First-principles data

Formula & System & Theory & Remark & Result \\
\hline
reactant adduct in the vapor-phase ligand-exchange step RhCl(CO)$_2$ + SiH(CH$_3$)$_3$ → RhH(CO)$_2$ + SiCl(CH$_3$)$_3$ & singlet spin state & ωB97X-D3(BJ) & - & Rh-Cl bond length (bond that breaks during the reaction) 2.32 Å; bond order (Mayer) of the Rh–Cl bond broken on going from reactants to products 0.74; Si-H bond length (bond that breaks during the reaction) 1.61 Å; bond order (Mayer) of the Si–H bond broken on going from reactants to products 0.51; r(Rh–H) for the bond made in the reaction 1.69 Å; Mayer bond order for the rhodium–hydrogen bond established in the course of the reaction 0.41 \\
the product complex of the gas-phase ligand exchange RhCl(PF3)2 + Zn(C2H5)2 → Rh(C2H5)(PF3)2 + Zn(C2H5)Cl & singlet & ωB97X-D3(BJ) & - & Rh-Cl bond length (bond that breaks during the reaction) 2.44 Å; bond order (Mayer) of the Rh–Cl bond broken on going from reactants to products 0.50; Zn-C bond length (bond that breaks during the reaction) 2.89 Å; bond order (Mayer) of the Zn–C bond broken on going from reactants to products 0.08; r(Rh–C) for the bond made in the reaction 2.10 Å; Mayer bond order for the rhodium–carbon bond established in the course of the reaction 0.84 \\
the gas-phase insertion RhCl(CO)2 + SiH2 → Rh(SiH2Cl)(CO)2 & - & ωB97X-D3(BJ) & - & Rh–Cl interatomic distance for the bond that reacts in the first reactant 2.24 Å; first-reactant Mayer bond order for the Rh–Cl bond that undergoes reaction 0.84; atomic charge of Rh in the first reactant from Hirshfeld population analysis 0.27 e \\
gas-phase formation of Rh(C$_2$H$_5$)(CO)$_2$ and Al(C$_2$H$_5$)$_2$Cl from RhCl(CO)$_2$ and Al(C$_2$H$_5$)$_3$ via ligand exchange & - & ωB97X-D3(BJ) & - & Rh–Cl interatomic distance for the bond that reacts in the first reactant 2.24 Å; first-reactant Mayer bond order for the Rh–Cl bond that undergoes reaction 0.84; atomic charge of Rh in the first reactant from Hirshfeld population analysis 0.27 e; length of the reacting Al–C bond in the second reactant 1.96 Å; Mayer bond order in reactant 2 of the Al–C bond involved in the reaction 1.03; aluminum partial charge in reactant 2 (Hirshfeld scheme) 0.57 e \\
encounter complex in the gas-phase silyl-transfer reaction between RhCl(CO)$_2$ and SiH$_2$Cl$_2$ yielding Rh(SiHCl$_2$)(CO)$_2$ and HCl & singlet spin state & ωB97X-D3(BJ) & - & Rh-Cl bond length (bond that breaks during the reaction) 2.30 Å; bond order (Mayer) of the Rh–Cl bond broken on going from reactants to products 0.79; H-Si bond length (bond that breaks during the reaction) 1.86 Å; bond order (Mayer) of the H–Si bond broken on going from reactants to products 0.32; r(Rh–Si) for the bond made in the reaction 2.31 Å; Mayer bond order for the rhodium–silicon bond established in the course of the reaction 0.81 \\
insertion RhCl(CO)$_2$(g) + SiF$_2$(g) → Rh(SiClF$_2$)(CO)$_2$(g) & - & ωB97X-D3(BJ) & - & Rh–Cl interatomic distance for the bond that reacts in the first reactant 2.24 Å; first-reactant Mayer bond order for the Rh–Cl bond that undergoes reaction 0.84; atomic charge of Rh in the first reactant from Hirshfeld population analysis 0.27 e \\
the gas-phase protolysis RhCl(CO)2 + H2O2 → Rh(OOH)(CO)2 + HCl & - & ωB97X-D3(BJ) & - & Rh–Cl interatomic distance for the bond that reacts in the first reactant 2.24 Å; first-reactant Mayer bond order for the Rh–Cl bond that undergoes reaction 0.84; atomic charge of Rh in the first reactant from Hirshfeld population analysis 0.27 e; length of the reacting H–O bond in the second reactant 0.97 Å; Mayer bond order in reactant 2 of the H–O bond involved in the reaction 0.98 \\
reactant adduct in the vapor-phase ligand-exchange step RhCl(CO)$_2$ + Al(CH$_3$)$_3$ → Rh(CH$_3$)(CO)$_2$ + Al(CH$_3$)$_2$Cl & singlet spin state & ωB97X-D3(BJ) & - & Rh-Cl bond length (bond that breaks during the reaction) 2.31 Å; bond order (Mayer) of the Rh–Cl bond broken on going from reactants to products 0.84; Al-C bond length (bond that breaks during the reaction) 2.18 Å; bond order (Mayer) of the Al–C bond broken on going from reactants to products 0.49; r(Rh–C) for the bond made in the reaction 2.16 Å; Mayer bond order for the rhodium–carbon bond established in the course of the reaction 0.63 \\
gaseous RhCl4⁻ & triplet, anion of: rhodium tetrachloride & ωB97X-D3(BJ) & - & Rh–Cl interatomic distance (central atom to ligand) 2.263 Å; smallest angle subtended at rhodium by two bonded chlorine atoms 93 degrees; largest Cl–Rh–Cl bond angle 151 degrees \\
gas-phase formation of Rh(CH$_2$CHCH$_2$)$_2$Cl and SiCl$_3$CH$_2$CHCH$_2$ from Rh(CH$_2$CHCH$_2$)$_3$ and SiCl$_4$ via ligand exchange & - & ωB97X-D3(BJ) & - & d(Rh–Cl) of the new bond in the first product 2.34 Å; Rh–Cl Mayer bond order in the first product (new bond) 0.78; q$_{Hirshfeld}$(Rh) in product 1 0.38 e; Si-C distance (new bond, second product) 1.85 Å; Mayer bond order of the new Si-C bond in the second product 1.10; Hirshfeld charge at the Si center of the second product 0.36 e \\
gaseous RhClBr2 & name: dibromochlororhodium & ωB97X-D3(BJ) & a ground state's spin is unsure & d(Rh–Cl) 2.158 Å; Rh–Br interatomic distance (central atom to ligand) 2.288 Å; bond angle ∠(Br–Rh–Br) 100 degrees; bromine–rhodium–chlorine angle 103 degrees \\
transition state for the gas-phase silylation reaction RhCl(CO)$_2$ + Si$_2$Cl$_6$ → Rh(SiCl$_3$)(CO)$_2$ + SiCl$_4$ & S = 0 pathway, step 2 of 2 & ωB97X-D3(BJ) & - & Rh-Cl bond length (bond that breaks during the reaction) 2.38 Å; bond order (Mayer) of the Rh–Cl bond broken on going from reactants to products 0.50; length of the Si-Si bond cleaved in the reaction 3.71 Å; breaking Si–Si bond order from Mayer analysis 0.00; r(Rh–Si) for the bond made in the reaction 2.33 Å; Mayer bond order for the rhodium–silicon bond established in the course of the reaction 0.86 \\